Computed values

According to HISS, a Si DB with three Si nearest neighbours near the interface of Si(001)/SiO2/HfO2:Al (0.7 Å below the upper SiO2/Si(001) interface (interface 1), in the Si) (remark: one site in one model; the same calculation in HSE06 failed its lab check) has an effective correlation energy U_eff at charge state 0 of 1.07 eV.